Calculated properties

formula	space group	method	resistivity times mean free path along worst axis [×10⁻¹⁶ Ω m²]
SrAg2Zn9	R-3m	DFT (r2SCAN)	28.8